At the r2SCAN-D4/SMD//B3LYP-D4 level, the aqueous SiH3-GeH3 + F⁻ reaction (Si–Ge cleavage, SiGe cluster model) (3 added explicit waters, c(etchant) = 1 mol/L, along the associative path) (remark: this method missed its lab check; no saddle was found, so a constrained structure stands in for it) shows a ΔG(isolated reactants → TS3) at 25 °C with the Si-O bond forming in TS3 of 67.0 kJ/mol.
According to LC-ωPBE-D3(BJ)/SMD//B3LYP-D4, the cleavage of the Si–N bond in the silicon nitride model cluster SiF3-NHSiH3 by aqueous OH⁻ in the presence of N(CH3)4⁺ (associative route in 1 M pre-associated etchant with 3 extra explicit solvent waters) (remark: this method missed its lab check; in ωB97M-V/SMD it lies below a neighboring minimum, so is no barrier from that side) has a relative Gibbs energy of the third transition state (hydrogen transfer, 25 °C, separated reactants = 0) of -33.1 kJ/mol and a ΔG(TS4) vs. separated reactants (Si–N cleavage, 25 °C) of -36.2 kJ/mol.
According to LC-ωPBE-D3(BJ)/SMD//B3LYP-D4, the aqueous cleavage of the Si-N bond of Si(NH2)2F-NH2 (a cluster model of silicon nitride) by OH⁻ (3 further explicit waters, etchant at 1 mol/L, associative path) (remark: this method missed its lab check; in ωB97M-V/SMD it lies below a neighboring minimum, so is no barrier from that side) has a relative Gibbs energy of the third transition state (hydrogen transfer, 25 °C, separated reactants = 0) of -5.0 kJ/mol and a ΔG(TS4) vs. separated reactants (Si–N cleavage, 25 °C) of -1.3 kJ/mol.
At the LC-ωPBE-D3(BJ)/SMD//B3LYP-D4 level, aqueous-phase scission of the silicon–germanium bond in Si(SiH3)2(OH)-GeH3 (a molecular model for SiGe) by the HF2⁻ ion (3 added explicit waters, c(etchant) = 1 mol/L, along the associative path) (remark: this method missed its lab check; in ωB97M-V/SMD it lies below a neighboring minimum, so is no barrier from that side) shows a relative Gibbs energy of the third transition state (hydrogen transfer, 25 °C, separated reactants = 0) of 54.4 kJ/mol.
According to ωB97M-V/SMD//B3LYP-D4, aqueous-phase Si–N bond rupture by the F⁻ ion at a corner Si(NH2)-NH linkage (silicon nitride modelled as a Si4(NH)6 cage with H on its other corners) (3 added explicit waters, c(etchant) = 1 mol/L, along the associative path) (remark: this method missed its lab check; in ωB97M-V/SMD it lies below a neighboring minimum, so is no barrier from that side) has a G_rel of the 3rd TS (Si-N bond-breaking step, T = 25 °C, zero at isolated reactants) of 39.8 kJ/mol.
According to PBE0-D3(BJ)/SMD//B3LYP-D4, the reaction of H3PO4 with the yttrium silicate model compound Y(OH)2(H2O)-OSi(OH)3 to break the Y–O bond under aqueous conditions (3 additional explicit water molecules, 1 M etchant, pathway in which the metal first binds the incoming group) (remark: this method missed its lab check; in ωB97M-V/SMD it lies below a neighboring minimum, so is no barrier from that side; includes the metal's uptake of water; the metal may hold too few waters; forms with a further bridge, which can be much lower, were left out) has a G_rel of the 3rd TS (Y-O bond-breaking step, T = 25 °C, zero at isolated reactants) of -96.2 kJ/mol.
According to r2SCAN-D4/SMD//B3LYP-D4, H3PO4-promoted Si–N hydrolysis of the silicon nitride model cluster Si(NH2)3-NH2 in water (3 added explicit waters, c(etchant) = 1 mol/L, along the associative path) (remark: this method missed its lab check; in ωB97M-V/SMD it lies below a neighboring minimum, so is no barrier from that side) has a G(TS3, 2 H transfers) − ΣG(isolated reactants) at 25 °C of -36.4 kJ/mol.
At the ωB97M-V/SMD//B3LYP-D4 level, the aqueous cleavage of the Si-N bond of SiH-NH at a corner of the cage Si4(NH)6, whose other corners bear H (a cluster model of silicon nitride) by F⁻ (3 further explicit waters, etchant at 1 mol/L, associative path) (remark: this method missed its lab check; in ωB97M-V/SMD it lies below a neighboring minimum, so is no barrier from that side) shows a G_rel of the 3rd TS (Si-N bond-breaking step, T = 25 °C, zero at isolated reactants) of 31.1 kJ/mol.
At the r2SCAN-D4/SMD//B3LYP-D4 level, the aqueous cleavage of the Ga-N bond of Ga(OH)2(H2O)-NHGa(OH)2(H2O) (a cluster model of GaN) by oxalic acid (3 additional explicit water molecules, 1 M etchant, pathway in which the metal first binds the incoming group) (remark: this method missed its lab check; no saddle was found, so a constrained structure stands in for it; includes the metal's uptake of water; the metal may hold too few waters; forms with a further bridge, which can be much lower, were left out) shows a G_rel of the 3rd TS (Ga-N bond-breaking step, T = 25 °C, zero at isolated reactants) of -7.9 kJ/mol.
According to r2SCAN-D4/SMD//B3LYP-D4, the aqueous cleavage of the Si-N bond of Si(NH2)2-NH in the ring Si(NH2)2NH(SiH2NH)2 (a cluster model of silicon nitride) by water (neat H₂O, associative path, 3 added explicit H₂O) (remark: this method missed its lab check; in ωB97M-V/SMD it lies below a neighboring minimum, so is no barrier from that side) has a free energy of the third transition state (Si-N bond breaking with hydrogen transfer) with respect to the isolated reactants at 25 °C of 15.0 kJ/mol.
At the r2SCAN-D4/SMD//B3LYP-D4 level, aqueous-phase scission of the silicon–oxygen bond in Si(OH)F2-OSiH3 (a molecular model for SiO2) by the HF2⁻ ion (3 added explicit waters, c(etchant) = 1 mol/L, along the associative path) (remark: this method missed its lab check; in ωB97M-V/SMD it lies below a neighboring minimum, so is no barrier from that side) shows a relative Gibbs energy of the third transition state (hydrogen transfer, 25 °C, separated reactants = 0) of -8.1 kJ/mol.
According to ωB97M-V/SMD//B3LYP-D4, the oxidation of the Ge–Si bond in SiGe (modeled as a GeH2(SiH3)-SiH3 cluster) by H2O2 together with F⁻ in aqueous solution (3 more explicit waters, c(etchant) = 1 mol/L, etchant preassembled, oxidation in multiple steps) (remark: this method missed its lab check; no saddle was found, so a constrained structure stands in for it) has a ΔG(isolated reactants → TS3) at 25 °C with the Si-O bond forming in TS3 of 53.8 kJ/mol.
At the ωB97M-V/SMD//B3LYP-D4 level, the wet-etch step in which HBr in water breaks the Ga-As bond of the GaAs cluster model Ga(OH)2(H2O)-AsH2 (route starting with metal binding of the new group, in 1 M pre-associated etchant with 3 extra explicit solvent waters) (remark: this method missed its lab check; in ωB97M-V/SMD it lies below a neighboring minimum, so is no barrier from that side; includes the metal's uptake of water; the metal may hold too few waters) shows a G_rel of the 3rd TS (Ga-As bond-breaking step, T = 25 °C, zero at isolated reactants) of -12.7 kJ/mol.
According to DLPNO-CCSD(T)/CBS//B3LYP-D4 plus ωB97M-V/SMD solvation, Si–H bond cleavage in the silicon cluster model SiH(SiH3)2-H by OH⁻ in aqueous solution (2 added explicit waters, c(etchant) = 1 mol/L, along the associative path) (remark: this method missed its lab check; in ωB97M-V/SMD it lies below a neighboring minimum, so is no barrier from that side) has a relative Gibbs energy of the third transition state (hydrogen transfer, 25 °C, separated reactants = 0) of 53.0 kJ/mol.
According to ωB97M-V/C-PCM//B3LYP-D4, the aqueous cleavage of the Si-H bond of Si(SiH3)(SnH3)(OH)-H (a cluster model of SiGeSn) by OH⁻ (3 further explicit waters, etchant at 1 mol/L, associative path) (remark: this method missed its lab check; in ωB97M-V/SMD it lies below a neighboring minimum, so is no barrier from that side) has a relative Gibbs energy of the third transition state (hydrogen transfer, 25 °C, separated reactants = 0) of 13.5 kJ/mol.
According to ωB97M-V/SMD//B3LYP-D4, the wet-etch step in which HCl in water breaks the Ga-P bond of the GaP cluster model GaCl2(H2O)-PH2 (route starting with metal binding of the new group, in 1 M pre-associated etchant with 3 extra explicit solvent waters) (remark: this method missed its lab check; in ωB97M-V/SMD it lies below a neighboring minimum, so is no barrier from that side; includes the metal's uptake of water; the metal may hold too few waters) has a G_rel of the 3rd TS (Ga-P bond-breaking step, T = 25 °C, zero at isolated reactants) of -22.6 kJ/mol.
According to PBE0-D3(BJ)/SMD//B3LYP-D4, the wet chemical oxidation of the In-Sb bond in InSb (cluster model InCl2(H2O)-SbH2) by aqueous H2O2 (reactants plus 3 explicit H2O, etchant conc. 1 M, multistep oxidative route) (remark: this method missed its lab check; in ωB97M-V/SMD it lies below a neighboring minimum, so is no barrier from that side; the vibrations don't confirm a saddle; includes the metal's uptake of water; the metal may hold too few waters) has a G_rel of the 3rd TS (In-Sb bond-breaking step, T = 25 °C, zero at isolated reactants) of -235.4 kJ/mol.
According to ωB97M-V/SMD//B3LYP-D4, the aqueous HF + HCl etch step that breaks the Si-O bond of the SiO2 model cluster Si(OSiH3)2(OH)-OSiH3 (associative route in 1 M pre-associated etchant with 3 extra explicit solvent waters) (remark: this method missed its lab check; in ωB97M-V/SMD it lies below a neighboring minimum, so is no barrier from that side; a structure keeps a stray imaginary mode) has a relative Gibbs energy of the third transition state (hydrogen transfer, 25 °C, separated reactants = 0) of 40.6 kJ/mol.
At the r2SCAN-D4/SMD//B3LYP-D4 level, H2PO4⁻-assisted hydrolysis of the Si–O bond in Si(OSiH3)2F-OSiH3 (SiO2 cluster model) in aqueous solution (3 added explicit waters, c(etchant) = 1 mol/L, along the associative path) (remark: this method missed its lab check; in ωB97M-V/SMD it lies below a neighboring minimum, so is no barrier from that side) shows a relative Gibbs energy of the third transition state (hydrogen transfer, 25 °C, separated reactants = 0) of 35.6 kJ/mol.
According to PBE0-D3(BJ)/SMD//B3LYP-D4, the aqueous cleavage of the Si-H bond of Si-H on the dimer of a nine-atom cage cut from Si(100) and capped with H (a cluster model of silicon) by OH⁻ (3 added explicit waters, c(etchant) = 1 mol/L, along the associative path) (remark: this method missed its lab check; in ωB97M-V/SMD it lies below a neighboring minimum, so is no barrier from that side) has a relative Gibbs energy of the third transition state (hydrogen transfer, 25 °C, separated reactants = 0) of 53.5 kJ/mol.
At the PBE0-D3(BJ)/SMD//B3LYP-D4 level, aqueous-phase scission of the yttrium–oxygen bond in YF2(H2O)-OY(OH)2(H2O) (a molecular model for Y2O3) by the HF2⁻ ion (3 additional explicit water molecules, 1 M etchant, pathway in which the metal first binds the incoming group) (remark: this method missed its lab check; in ωB97M-V/SMD it lies below a neighboring minimum, so is no barrier from that side; includes the metal's uptake of water; the metal may hold too few waters; forms with a further bridge, which can be much lower, were left out) shows a G_rel of the 3rd TS (Y-O bond-breaking step, T = 25 °C, zero at isolated reactants) of -82.8 kJ/mol.
According to ωB97M-V/SMD//B3LYP-D4, the aqueous cleavage of the Si-Si bond of SiH3-SiH3 (a cluster model of silicon) by F⁻ (3 further explicit waters, etchant at 1 mol/L, associative path) (remark: this method missed its lab check; no saddle was found, so a constrained structure stands in for it) has a ΔG(isolated reactants → TS3) at 25 °C with the Si-O bond forming in TS3 of 85.1 kJ/mol.
At the LC-ωPBE-D3(BJ)/SMD//B3LYP-D4 level, the aqueous cleavage of the Si-O bond of Si(OH)-O at a corner of the prism Si6O9, on the edge between its two triangles, whose other corners bear H (a cluster model of SiO2) by acid hydrolysis with H3O⁺ (3 added explicit waters, c(etchant) = 1 mol/L, along the associative path) (remark: this method missed its lab check; in ωB97M-V/SMD it lies below a neighboring minimum, so is no barrier from that side; probably too high, as the hydronium must stay beside the bond) shows a free energy of the third transition state (Si-O bond breaking with hydrogen transfer) with respect to the isolated reactants at 25 °C of 98.7 kJ/mol.
According to ωB97M-V/C-PCM//B3LYP-D4, the aqueous cleavage of the Si-Ge bond of Si(GeH3)F2-GeH3 (a cluster model of SiGe) by water (3 further explicit waters, in pure water, associative path) (remark: this method missed its lab check; in ωB97M-V/SMD it lies below a neighboring minimum, so is no barrier from that side) has a G(TS3, 2 H transfers) − ΣG(isolated reactants) at 25 °C of 50.9 kJ/mol.
According to PBE0-D3(BJ)/SMD//B3LYP-D4, the aqueous cleavage of the Si-N bond of SiH3-NHSiH3 (a cluster model of hydrogen-rich nitride or polysilazane) by F⁻ (3 added explicit waters, c(etchant) = 1 mol/L, along the associative path) (remark: this method missed its lab check; no saddle was found, so a constrained structure stands in for it) has a G_rel of the 3rd TS (Si-N bond-breaking step, T = 25 °C, zero at isolated reactants) of 76.1 kJ/mol.
According to ωB97M-V/C-PCM//B3LYP-D4, Si–H cleavage of Si(OH)3-H by F⁻ (in water) (3 added explicit waters, c(etchant) = 1 mol/L, along the associative path) (remark: this method missed its lab check; in ωB97M-V/SMD it lies below a neighboring minimum, so is no barrier from that side) has a relative Gibbs energy of the third transition state (hydrogen transfer, 25 °C, separated reactants = 0) of 40.2 kJ/mol.
According to r2SCAN-D4/SMD//B3LYP-D4, the aqueous cleavage of the Hf-O bond of Hf(OH)3-OHf(OH)3 (a cluster model of HfO2) by oxalic acid (3 additional explicit water molecules, 1 M etchant, pathway in which the metal first binds the incoming group) (remark: this method missed its lab check; no saddle was found, so a constrained structure stands in for it; includes the metal's uptake of water; the metal may hold too few waters; forms with a further bridge, which can be much lower, were left out) has a G_rel of the 3rd TS (Hf-O bond-breaking step, T = 25 °C, zero at isolated reactants) of -89.4 kJ/mol.
At the LC-ωPBE-D3(BJ)/SMD//B3LYP-D4 level, the aqueous cleavage of the Si-O bond of Si(OSi(OH)3)(OH)2-OSi(OH)3 (a cluster model of SiO2) by water (3 further explicit waters, in pure water, associative path) (remark: this method missed its lab check; in ωB97M-V/SMD it lies below a neighboring minimum, so is no barrier from that side; a structure keeps a stray imaginary mode) shows a G_rel of the 3rd TS (Si-O bond-breaking step, T = 25 °C, zero at isolated reactants) of 69.4 kJ/mol.
At the DLPNO-CCSD(T)/CBS//B3LYP-D4 plus ωB97M-V/SMD solvation level, Si-H bond cleavage in Si(GeH3)F2-H (SiGe cluster model) by aqueous OH⁻ (3 added explicit waters, c(etchant) = 1 mol/L, along the associative path) (remark: this method missed its lab check; in ωB97M-V/SMD it lies below a neighboring minimum, so is no barrier from that side) shows a G(TS3, 2 H transfers) − ΣG(isolated reactants) at 25 °C of 23.7 kJ/mol.
According to PBE0-D3(BJ)/SMD//B3LYP-D4, the aqueous cleavage of the Si-C bond of Si(OH)3-CH2SiH3 (a cluster model of SiC or SiCO) by HF with H3O⁺ (3 further explicit waters, etchant at 1 mol/L, its parts already together, dissociative path) (remark: this method missed its lab check; no saddle was found, so a constrained structure stands in for it; in ωB97M-V/SMD it lies below a neighboring minimum, so is no barrier from that side) has a ΔG‡(TS3) relative to separated reactants (Si–F formation + 2 H transfers, 25 °C) of 113.1 kJ/mol.
At the ωB97M-V/SMD//B3LYP-D4 level, the cleavage of the Si-N bond in Si(OH)3-NH2 (a Si3N4 model cluster) by aqueous F⁻ (1 further explicit water, etchant at 1 mol/L, associative path) (remark: this method missed its lab check; in ωB97M-V/SMD it lies below a neighboring minimum, so is no barrier from that side; with so few waters the separated reactants lie too high, so the etchant seems too reactive) shows a relative Gibbs energy of the third transition state (hydrogen transfer, 25 °C, separated reactants = 0) of 3.3 kJ/mol.
At the PBE0-D3(BJ)/SMD//B3LYP-D4 level, aqueous-phase Si-N cleavage by HF + HCl in Si(NH2)2(OH)-NHSiH3 (SiN cluster model) (associative route in 1 M pre-associated etchant with 3 extra explicit solvent waters) (remark: this method missed its lab check; in ωB97M-V/SMD it lies below a neighboring minimum, so is no barrier from that side) shows a relative Gibbs energy of the third transition state (hydrogen transfer, 25 °C, separated reactants = 0) of -73.4 kJ/mol.